1. GaTlO2Cl2 (space group No. 15): MACE-MPA-0+D3(BJ) (machine-learned potential) shear modulus (VRH average) 17.99 GPa, E_Hill 45.48 GPa, maximum zone-centre vibrational frequency of the computational cell 625.8 cm-1, excess enthalpy over a mechanical mixture of Pmmn TlOCl and Pmmn GaOCl 24.27 meV per atom, ν_VRH 0.264
2. B2 cobalt aluminide (space group No. 221), +4.5% shear deformation between [001] and [110]: r2SCAN+rVV10 mean density of states in a window of roughly ±0.2 eV centred on EF 0.392 states/eV per atom, mean carrier speed at the Fermi energy 3.167 10⁵ m/s, energy difference ΔE with respect to the unstrained lattice 11.62 meV per atom, τ 7.494 GPa
3. KFeO6Cl (space group P312): LDA+U net magnetic moment μ 0.22 μ_B/atom
4. Ag2Cu2ScMg (space group No. 44): r2SCAN+D3(BJ)-ATM+SOC E_form -0.13 eV/atom
5. WCoPt (space group Imm2): r²SCAN V/N 13.6 Å³ per atom
6. strontium zinc oxide (space group No. 166): mBJ electron band mass 0.37 m0
7. LaRuSi3 (space group I4mm): r²SCAN (remark: without LO-TO splitting) top zone-centre optical mode 376 cm-1
8. AlGa2In2P5 (space group No. 119): r²SCAN lowest zone-centre optic mode frequency (negative when imaginary) 61.12 cm-1
9. ScYN2 (space group No. 65): HSE E_form -1.89 eV/atom
10. TiCu3LiTe4 (space group No. 215): WC (remark: without LO-TO splitting) top zone-centre optical mode 343 cm-1
11. Zn2La4SrBaO10 (space group No. 97): r²SCAN V/N 15.1 Å³ per atom
12. ZrHf2Sc3P6 (space group No. 12): r2SCAN+D3(BJ)+SOC mean density of states in a window of roughly ±0.4 eV centred on EF 0.339 states/eV per atom
13. TiMnRhPb (space group F-43m): optB88-vdW bulk modulus B 169 GPa
14. WC-type ruthenium monoboride: optB88-vdW (remark: without LO-TO splitting) top zone-centre optical mode 522 cm-1
15. Ba2LaNbO6 (space group C2/m), +2% uniaxial strain along [100], other dimensions held: r²SCAN lowest zone-centre optic mode frequency (negative when imaginary) 22.32 cm-1
16. HfV3S3Se5 (space group Pm), on the lattice of HfPt3S3Se5: rVV10 net magnetic moment μ 0.28 μ_B/atom
17. InMg2Pd3 (space group No. 164): r²SCAN V/N 16.3 Å³ per atom
18. calcium pyroantimonate (space group No. 12): SevenNet-0 (machine-learned potential) lowest zone-centre optic mode frequency (negative when imaginary) 83.83 cm-1
19. B2 TiCo (space group Pm-3m), +3% biaxial strain in the (110) plane, other dimensions held: GGA-PBEsol net magnetic moment μ 0.43 μ_B/atom
20. AlCuNiZr (space group No. 164): PET-OMat-S (machine-learned potential) V/N 15.1 Å³ per atom
21. AgCoSeS (space group Cm): r2SCAN+rVV10 E_form -0.35 eV/atom
22. Ga2IrRhBa (space group No. 119): HSE mean density of states in a window of roughly ±0.2 eV centred on EF 0.179 states/eV per atom
23. Zr6Al2GaC3 (space group C2/m), -3% biaxial strain in the (001) plane: HSE V/N 16.3 Å³ per atom
24. PtNiMnSc (space group No. 216): GGA-PBEsol largest local magnetic moment (spin contribution) 3.818 Bohr magnetons